DFT results

| compound | system | theory | remark | energy change from the stoichiometric interface (relative to O2 and N2 at 0 K, uncorrected) [eV per O replaced] |
|---|---|---|---|---|
| short-circuited TiN(111)/Hf0.5Zr0.5O2(001)/TiN(111) capacitor with a polar Pca2_1 film and Ti-terminated electrodes | 8 cation planes thick, ordered alloy, rock-salt TiN strained to fit the film, abrupt single-domain model, polarization counted from cubic fluorite, with 1/2 O removed and 1/2 N added for each outermost cation at its top interface, polarized away from the top interface | RPBE on r2SCAN+rVV10 geometries | not checked against measurements; the film became distorted at an interface; the reference film became distorted at an interface; includes any change in the interface's reconstruction | 1.91 |